{"formula": "4H-SiC", "sg": "P63mc", "case": "F on C's site next to N on C's site, 4H polytype, charge +1, spin 1/2, on the hexagonal site of C and the quasi-cubic site of C, about C1 symmetry, nucleus: Si with 3 C at 1.87 to 1.98 Å, 3.21 Å from the atom with the most spin", "xc": "r2SCAN on HSE06 geometries", "remark": "this charge is never the stable one", "net spin on the atom (in its Voronoi cell) [electrons]": 0.102}
{"formula": "silicon-I", "case": "Fe_i–H_i, charge +2, spin 3/2, about Cs symmetry, nucleus: Si with 4 Si at 2.36 to 2.41 Å and 1 Fe at 2.77 Å, 2.77 Å from the atom with the most spin, mean of 2 alike", "xc": "DD-PBE0 on HSE06 geometries", "net spin on the atom (in its Voronoi cell) [electrons]": 0.003}